{"compound": "bare monoclinic ZrO2(001)", "system": "etch step *OH + *OH → *O + H2O(g) (H2O forming from OH and a neighbouring OH; once the site has reacted with 2 HF), 1.07 nm² cell", "method": "RPBE//r2SCAN+rVV10", "remark": "not checked against measurements; the initial surface may have a lower form; the surface is metastable, as it has a lower form", "Ea [eV]": 0.83, "ΔE‡_rev (adsorbed products → TS) [eV]": 0.13}
{"compound": "otherwise H-covered diamond(001)-2×1", "system": "reaction H2O(g) → OH* + H* (dissociative adsorption) at the two atoms of one dimer (bare C and bare C), A = 1.01 nm² per surface cell", "method": "r2SCAN+rVV10", "remark": "this method missed its lab check on barriers", "transition-state energy relative to the adsorbed state [eV]": 0.93, "TS energy vs. separated reactants [eV]": 0.59, "reverse activation barrier Ea(rev) [eV]": 3.62}
{"compound": "otherwise bare Ge(001)-(2×1)", "system": "reaction H* + H* → H2(g) (recombinative desorption) at facing atoms of two dimer rows (Ge-H and Sn-H), A = 2.56 nm² per surface cell", "method": "rev-vdW-DF2//r2SCAN+rVV10", "remark": "r2SCAN+rVV10 missed its lab check on barriers", "Ea [eV]": 1.20, "ΔE‡_rev (adsorbed products) [eV]": 1.03}
{"compound": "Si(100)-(2×1), with one F on each dimer atom", "system": "etch step Br2(g) → Br (on a further Si) + Br (on a further Si), with the surface's Si-Si parted (the first reaction of Br2 near the Si-Si back bond of (*Si)SiF3; once the site has reacted with 2 F2), 1.18 nm² cell", "method": "RPBE//r2SCAN+rVV10", "remark": "r2SCAN+rVV10 missed its lab check on barriers; another bond may react more easily", "intrinsic activation barrier (referenced to the adsorbed reactants) [eV]": 0.67, "ETS (relative to separated reactants) [eV]": 0.88, "backward barrier [eV]": 2.27, "overall energy barrier (largest rise from any state to a later one) [eV]": 0.88}